Calculated properties

According to DFT (r2SCAN), C2 Sc1 W1 (space group P63/mmc) has a shear modulus G of 60 GPa and a Young's modulus of elasticity of 167 GPa.

According to DFT-PBEsol, Ga1 Os2 Ta1 (space group Fm-3m) has a shear modulus G of 133 GPa and a Young's modulus of elasticity of 348 GPa.

At the r²SCAN+U level, Mo1 O5 P1 (space group Cc) shows a shear modulus G of 45 GPa and a Young's modulus of elasticity of 111 GPa.

At the DFT (r2SCAN) level, Al3 Cu1 Ni1 (space group P3m1) shows a shear modulus G of 95 GPa and a Young's modulus of elasticity of 229 GPa.

According to DFT-PBEsol, Sc7 Si12 (space group P6/m) has a shear modulus G of 65 GPa and a Young's modulus of elasticity of 161 GPa.

According to r²SCAN+rVV10, Hf1 Ir1 Pt1 Sb2 Sc1 (space group R3m) has a shear modulus G of 70 GPa and a Young's modulus of elasticity of 182 GPa.

At the r²SCAN+rVV10 level, HgCdSn2P4 (space group I-4) shows a shear modulus G of 32 GPa and a Young's modulus of elasticity of 82 GPa.

According to r²SCAN+rVV10, LiZrIrSn (space group F-43m) has a shear modulus G of 81 GPa and a Young's modulus of elasticity of 207 GPa.